| compound | space group | case | measured | functional | remark | result |
|---|---|---|---|---|---|---|
| ordered GeS0.25Se0.75 | P4/mmm | - | - | SevenNet-l3i5 (machine-learned potential) | without LO-TO splitting | ω_max(Γ) 190 cm⁻¹ |
| In2Ga2PBi3 | Pmm2 | - | - | PET-MAD-S 1.6 (machine-learned potential) | - | lowest zone-center optical phonon frequency (negative if imaginary) 35.38 cm⁻¹ |
| PbSc2Zn | P4/mmm | +4.5% strain applied along the [100] axis | - | TPSS | - | density of states within about 0.2 eV of the Fermi energy 0.676 states/eV per atom; mean carrier speed at the Fermi energy 3.052 10⁵ m/s |
| CuZn2InSe4 | I-42m | at 0.5 GPa | - | mBJ | - | theoretical bandgap 1.1 eV |
| MoN3W2 | P-6m2 | -3% strain applied along the [1-100] axis | - | DFT-LDA | - | density of states within about 0.2 eV of the Fermi energy 0.519 states/eV per atom; strain energy Es 17.24 meV atom⁻¹; applied uniaxial stress (σ > 0 for tension) -18.73 GPa |
| 2H-TaS2 | P63/mmc | - | a = 3.315, c = 12.1 Å (2H(a)), density 6.86 g/cm³ (hexagonal) | PBE+D3(BJ) | - | length of lattice vector a 3.300 Å; unit-cell parameter c 11.74 Å; density ρ 7.351 g/cm³; mean nearest-neighbor separation 2.467 Å; minimum nearest-neighbour distance for Ta 2.467 Å |
| BiCl4Li | - | isolated sheet | - | DFT (PBEsol) | - | EA 4.6 eV |
| AgAlNiRu | F-43m | - | - | DFT (PBE) | - | bulk modulus B0 166 GPa |
| Au6InSn | P4/mmm | - | - | DFT (PBEsol) | - | lowest zone-center optical phonon frequency (negative if imaginary) 45.71 cm⁻¹ |
| Al2BiLaO6 | P4/mmm | - | - | DFT-LDA | without LO-TO splitting | ω_max(Γ) 718 cm⁻¹ |
| ordered Sc0.5Ga0.5N | P4/mmm | - | - | DFT (PBEsol) | - | isotropic shear modulus μ (Hill approximation) 141.6 GPa; VRH-averaged elastic modulus E 346.5 GPa; c11 428.9 GPa; c12 70.26 GPa; c13 134.2 GPa; c33 347.9 GPa |
| Ga3P2As | P3m1 | on the lattice of In3P2As | - | SevenNet-l3i5 (machine-learned potential) | without LO-TO splitting | ω_max(Γ) 273 cm⁻¹ |
| CaLuScTe2Se2 | P2/m | - | - | PET-OMat-S (machine-learned potential) | - | isotropic shear modulus μ (Hill approximation) 25.03 GPa; VRH-averaged elastic modulus E 61.80 GPa; Poisson's ratio from the Hill-averaged bulk and shear moduli 0.234; polycrystalline longitudinal sound velocity 3.664 km/s; S-wave velocity of the polycrystalline material 2.158 km/s; elastic-constant Debye temperature TD 229.9 K |
| Cu2HgSiTe4 | Ama2 | - | - | DFT-LDA | - | ΔEf 0.0 eV per atom |
| Cu7InO4 | C2/m | - | - | optB88-vdW | - | electron effective mass 0.27 m_e |
| cubic perovskite BaO3Ti | - | +1% strain applied along the [110] axis | - | PW91+U | - | hole eff. mass (directional harmonic avg.) 1.152 m_e; strain energy Es 0.942 meV atom⁻¹; applied uniaxial stress (σ > 0 for tension) 2.627 GPa |